Computed values

When a (100) slab of PtSr2Ba3 (film thickness ~9 Å, plane indexed on the ordered lattice, Rb replacing the outermost Ba atoms) is calculated with HSE06, the density of states within about 0.2 eV of the Fermi level is 0.726 states/eV per atom.
We ran B1WC on B1 cadmium selenide and found that its calculated widest gap near the Fermi level is 0.344 eV and its calculated gap between filled and empty levels is 0.344 eV. Experimentally, CdSe (phase not stated) has a band gap of 1.7 eV (bulk macrocrystals).
When Mn2Zr2CGe2 (space group I4/mmm) is calculated with MACE-MPA-0 (machine-learned potential), the lowest optical phonon at the zone centre (negative if imaginary) is 92.73 cm⁻¹.
We ran r2SCAN on rhombohedral LaKSSe (11-20) (space group R3m, #160) (10.8 Å slab) and found that its calculated band gap is 2.36 eV.
We ran HSE06 on monoclinic Ni2PtCo2 (0 0 1) (space group C2/m, #12) (12.1 Å slab) and found that its calculated band gap is 0.00 eV.
When a (110) film of ScZr4N5 (about 10 Å thick ({210} on the underlying cubic axes)) is calculated with rev-vdW-DF2, the work function is 2.68 eV.
We ran PBEsol on a neutral Y-on-La antisite in La2YPt4Ga3 (space group C222) (30-atom cell) and found that its mean outward shift of the defect site's first shell of neighbours is -0.019 Å and its largest shift of a host atom is 0.087 Å.
We ran PBEsol on a neutral Al vacancy in cubic Al3Np (space group Pm-3m, #221) (32-atom supercell) (remark: doubtful) and found that its net spin moment of the cell is 0.000 μB and its largest spin moment on one atom is 3.534 μB.
When a Ge substitutional on As in hexagonal PtLaAs (space group P6_3/mmc, #194) (1 in every 12 substituted) is calculated with r2SCAN, the substitution energy is 0.72 eV.
We ran optB88-vdW on a S substitutional on Te (site 2 of 2) in hexagonal scandium monotelluride (space group P6_3/mmc, #194) (S doping level: 25%) (remark: doubtful: the average over energy may be far from the value at the Fermi level itself, and can even change the other way) and found that its density of states within about 0.4 eV of the Fermi level is 0.757 states/eV per atom.
When hexagonal CuNi5 (11-20) (space group P-6m2, #187) (6.1 Å slab) is calculated with PBEsol, the work function is 4.66 eV.
When a Ba substitutional on Sr in rhombohedral CrScSr3O6 (space group R-3c, #167) (Ba doping level: 16.7%) is calculated with HSE06 (remark: not the ground state), the calculated widest gap near the Fermi level is 4.060 eV, the calculated gap between filled and empty levels is 4.060 eV, the net spin moment of the cell is 6 μB and the largest spin moment on one atom is 2.549 μB.
When monoclinic Au3InSbBi (0 0 1) (space group P2_1/m, #11) (8.8 Å slab) is calculated with LDA, the calculated band gap is 0.00 eV.
We ran HSE06 on cubic Mn4GeS8 (0 0 1) (space group F-43m, #216) (4.6 Å slab) (remark: doubtful: it includes the strain energy of another functional's geometry) and found that its surface energy is -0.05 J/m2.
We ran v2-sregTM on tetragonal Al2Au2Zr (1 0 0) (space group P4/nmm, #129) (6.1 Å slab) and found that its work function is 4.45 eV.
When a Ni substitutional on Ru (8-fold site) in rhombohedral Al4CoRhRu2 (space group R3m, #160) (1 in every 8 substituted) is calculated with r2SCAN, the lattice constant a is 4.156 Å, the lattice constant c is 20.37 Å, the mean distance from the doped site to its 8 nearest neighbours is 2.570 Å and the change in volume per atom is -0.739 %.